DFT results

formula	symmetry	system	functional	result
orthorhombic Al4 As2 P1 Sb1	Pmm2	-	GFN1-xTB (tight binding)	lowest optical phonon at the zone centre (negative if imaginary) -28.53 cm⁻¹
tetragonal ZrSiS (zirconium silicon sulfide)	P4/nmm	uniaxial [100] strain of +1.6%, laterally clamped	PET-MAD-S 1.6 (machine-learned potential)	energy relative to the unstrained cell 3.091 meV/atom; uniaxial stress, positive in tension 3.547 GPa
orthorhombic Hf1 Se4 Sn1	Cmmm	-	DFT-PBE	volume 27.5 Å³/atom
trigonal Hf1 S3 Se1 Zr1	P3m1	-	PBE+D3(BJ)	lowest optical phonon at the zone centre (negative if imaginary) 27.38 cm⁻¹